Simulation summary

Rh3Pt8Cu2 in P-1; DFT-r2SCAN; Fermi-level density of states 1.40 per eV per atom
Zr2Pd2InBi in I-42d; r2SCAN shifted to the HSE06 gap+SOC; long-wavelength refractive index 4.55; high-frequency dielectric constant 20.7; real part of the complex refractive index at 589 nm 5.12; long-wavelength birefringence 0.019; birefringence Δn at 589 nm 0.251; direct-transition absorption onset at α = 1 × 10⁴ cm⁻¹ 0.86 eV
HgPtCl6 in C2/c; r2SCAN+rVV10; energy above the convex hull 50 meV per atom; cohesive energy 2.56 eV/atom; density 5.27 g cm⁻³; SOC-corrected formation energy -0.716 eV/atom
TiMoBi in Cmcm; r2SCAN+rVV10; mean net atomic charge of Ti from Bader analysis 1.10 e; mean net atomic charge of Mo from Bader analysis -0.59 e; mean net atomic charge of Bi from Bader analysis -0.52 e